Calculated properties

formula  space group  method  result
Ra2La2Cu2Ti2O11  P4/mmm  DFT-r2SCAN  magnitude of m_s(Cu) with SOC 0.49 μ_B
NaCuScCl6  C2  DFT-r2SCAN  effective hole mass m_h parallel to [10−1] 1.7 m_e